scalar-relativistic PBE0 gives a pair of neutral H and Cs atoms in vacuum (lowest electronic state found, relative to the separate atoms) (remark: not checked against measurements) an interatomic potential at 1.2 Å of 7.886 eV, an interatomic potential at 1.3 Å of 5.232 eV, an interatomic potential at 1.4 Å of 3.328 eV, an interatomic potential at 1.5 Å of 1.929 eV, an interatomic potential at 1.6 Å of 0.883 eV and an interatomic potential at 1.8 Å of -0.496 eV. scalar-relativistic CCSD(T) gives an isolated pair of neutral Cr and Ni atoms (lowest electronic state found, relative to the separate atoms) (remark: not checked against measurements; less sure, as one determinant describes the pair poorly) an interatomic potential at 1.3 Å of 13.36 eV, an interatomic potential at 1.5 Å of 4.198 eV, an interatomic potential at 1.6 Å of 2.040 eV and an interatomic potential at 1.8 Å of -0.020 eV. scalar-relativistic CCSD(T) predicts that a pair of neutral Cl and Ni atoms in vacuum (lowest electronic state found, relative to the separate atoms) (remark: not checked against measurements) has an interatomic potential at 0.2 Å of 9028.3 eV, an interatomic potential at 0.25 Å of 5637.2 eV, an interatomic potential at 0.3 Å of 3667.9 eV, an interatomic potential at 0.35 Å of 2454.7 eV, an interatomic potential at 0.4 Å of 1702.9 eV and an interatomic potential at 0.45 Å of 1225.7 eV. scalar-relativistic LDA predicts that a pair of neutral Zn and I atoms in vacuum (lowest electronic state found, relative to the separate atoms) (remark: not checked against measurements) has an interatomic potential at 2.2 Å of -1.417 eV and an interatomic potential at 2.4 Å of -1.766 eV. scalar-relativistic Hartree-Fock gives a pair of neutral Mn and Hf atoms in vacuum (lowest electronic state found, relative to the separate atoms) (remark: not checked against measurements; lacks spin-orbit coupling, which matters here) an interatomic potential at 1 Å of 128.1 eV, an interatomic potential at 1.1 Å of 79.47 eV, an interatomic potential at 1.2 Å of 50.80 eV, an interatomic potential at 1.3 Å of 33.72 eV, an interatomic potential at 1.4 Å of 23.09 eV and an interatomic potential at 1.5 Å of 16.14 eV. scalar-relativistic LDA predicts that a pair of neutral S and Ti atoms in vacuum (lowest electronic state found, relative to the separate atoms) (remark: not checked against measurements) has an interatomic potential at 0.45 Å of 1033.0 eV, an interatomic potential at 0.5 Å of 772.2 eV, an interatomic potential at 0.6 Å of 461.3 eV, an interatomic potential at 0.7 Å of 293.3 eV, an interatomic potential at 0.8 Å of 182.4 eV and an interatomic potential at 0.9 Å of 109.7 eV. scalar-relativistic ωB97M-V gives a pair of neutral As and Pd atoms in vacuum (lowest electronic state found, relative to the separate atoms) (remark: not checked against measurements) an interatomic potential at 0.3 Å of 9388.5 eV, an interatomic potential at 0.35 Å of 6270.6 eV, an interatomic potential at 0.4 Å of 4395.8 eV, an interatomic potential at 0.45 Å of 3164.4 eV, an interatomic potential at 0.5 Å of 2250.4 eV and an interatomic potential at 0.6 Å of 1207.0 eV. scalar-relativistic PBE0 gives an isolated pair of neutral C and Cr atoms (lowest electronic state found, relative to the separate atoms) (remark: not checked against measurements) an interatomic potential at 0.35 Å of 870.3 eV, an interatomic potential at 0.4 Å of 626.1 eV, an interatomic potential at 0.45 Å of 462.1 eV, an interatomic potential at 0.5 Å of 343.1 eV, an interatomic potential at 0.6 Å of 186.2 eV and an interatomic potential at 0.7 Å of 101.3 eV. scalar-relativistic r²SCAN gives an isolated pair of neutral H and K atoms (lowest electronic state found, relative to the separate atoms) (remark: not checked against measurements) an interatomic potential at 0.05 Å of 3925.0 eV, an interatomic potential at 0.07 Å of 2516.0 eV, an interatomic potential at 0.1 Å of 1507.9 eV, an interatomic potential at 0.125 Å of 1068.5 eV, an interatomic potential at 0.15 Å of 796.7 eV and an interatomic potential at 0.2 Å of 493.6 eV. scalar-relativistic LDA gives an isolated pair of neutral Os and Bi atoms (lowest electronic state found, relative to the separate atoms) (remark: not checked against measurements) an interatomic potential at 0.45 Å of 8190.6 eV, an interatomic potential at 0.5 Å of 5687.1 eV, an interatomic potential at 0.6 Å of 2968.6 eV, an interatomic potential at 0.7 Å of 1666.4 eV, an interatomic potential at 0.8 Å of 976.6 eV and an interatomic potential at 0.9 Å of 592.9 eV. scalar-relativistic CCSD(T) gives an isolated pair of neutral K atoms (lowest electronic state found, relative to the separate atoms) (remark: not checked against measurements) an interatomic potential at 0.2 Å of 7128.0 eV, an interatomic potential at 0.25 Å of 4586.3 eV, an interatomic potential at 0.3 Å of 3090.6 eV, an interatomic potential at 0.35 Å of 2122.3 eV, an interatomic potential at 0.4 Å of 1511.3 eV and an interatomic potential at 0.45 Å of 1113.8 eV. scalar-relativistic CCSD(T) predicts that a pair of neutral Be and Kr atoms in vacuum (lowest electronic state found, relative to the separate atoms) (remark: not checked against measurements) has an interatomic potential at 0.8 Å of 89.79 eV, an interatomic potential at 0.9 Å of 61.22 eV, an interatomic potential at 1 Å of 41.76 eV, an interatomic potential at 1.1 Å of 28.38 eV, an interatomic potential at 1.2 Å of 19.30 eV and an interatomic potential at 1.3 Å of 13.22 eV.